DFT results

r2SCAN+SOC gives Tl4PbU3O12 [Im-3m] an energy separation of the spin-split valence bands of 0.00 meV, a valence-band spin-splitting coefficient α of 0.00 eV Å, a CB spin splitting of 0.00 meV and a spin-splitting parameter α of the conduction band of 0.00 eV Å. r2SCAN+SOC predicts that cesium acetylide (Cs2C2) [P-62m, hexagonal] has an energy separation of the spin-split valence bands of 0.00 meV and a CB spin splitting of 0.00 meV. r2SCAN+SOC predicts that ZnF2·2H2O [C2/m, monoclinic] has an energy separation of the spin-split valence bands of 0.00 meV, a valence-band spin-splitting coefficient α of 0.00 eV Å, a CB spin splitting of 0.00 meV and a spin-splitting parameter α of the conduction band of 0.00 eV Å. r2SCAN+SOC predicts that HfNb3O6 [R-3, rhombohedral] has an energy separation of the spin-split valence bands of 0.00 meV, a valence-band spin-splitting coefficient α of 0.00 eV Å, a CB spin splitting of 0.00 meV and a spin-splitting parameter α of the conduction band of 0.00 eV Å. r2SCAN+SOC gives NaGaSeS [Cc, monoclinic] an energy separation of the spin-split valence bands of 8 meV, a valence-band spin-splitting coefficient α of 0.15 eV Å, a CB spin splitting of 0.00 meV and a spin-splitting parameter α of the conduction band of 0.09 eV Å. r2SCAN+SOC predicts that C30H40S2 [P-1, triclinic] has an energy separation of the spin-split valence bands of 0.00 meV, a valence-band spin-splitting coefficient α of 0.00 eV Å, a CB spin splitting of 0.00 meV and a spin-splitting parameter α of the conduction band of 0.00 eV Å. r2SCAN+SOC predicts that KBr2F [P4/mmm, tetragonal] has an energy separation of the spin-split valence bands of 0.00 meV, a valence-band spin-splitting coefficient α of 0.00 eV Å, a CB spin splitting of 0.00 meV and a spin-splitting parameter α of the conduction band of 0.00 eV Å. r2SCAN+SOC gives FrTlCl3 [Fm-3m] an energy separation of the spin-split valence bands of 0.00 meV, a valence-band spin-splitting coefficient α of 0.00 eV Å, a CB spin splitting of 0.00 meV and a spin-splitting parameter α of the conduction band of 0.00 eV Å. r2SCAN+SOC gives Tl2SeCl6 [Fm-3m, cubic] an energy separation of the spin-split valence bands of 0.00 meV, a valence-band spin-splitting coefficient α of 0.00 eV Å, a CB spin splitting of 0.00 meV and a spin-splitting parameter α of the conduction band of 0.00 eV Å. r2SCAN+SOC predicts that KNaPdH4 [I-4m2, tetragonal] has an energy separation of the spin-split valence bands of 0.00 meV and a CB spin splitting of 0.00 meV. r2SCAN+SOC gives BaNb3O7N [Cm, monoclinic] an energy separation of the spin-split valence bands of 0.00 meV, a CB spin splitting of 0.00 meV and a spin-splitting parameter α of the conduction band of 0.05 eV Å. r2SCAN+SOC gives Na2Se·5H2O [Cmcm, orthorhombic] an energy separation of the spin-split valence bands of 0.00 meV, a valence-band spin-splitting coefficient α of 0.00 eV Å, a CB spin splitting of 0.00 meV and a spin-splitting parameter α of the conduction band of 0.00 eV Å.